| crystal | space group | theory | result |
|---|---|---|---|
| C7H4BrNO3 | P21/c | HSE06 | theoretical smallest valence-to-conduction band separation at the same k-point 3.58 eV; theoretical band gap in the presence of spin-orbit coupling 3.46 eV |
| TiTaNb2 | F-43m | r2SCAN | Ta–Nb nearest-neighbor distance 2.85 Å; Ti–Nb nearest-neighbor distance 2.85 Å; Ti–Ta nearest-neighbor distance 2.85 Å |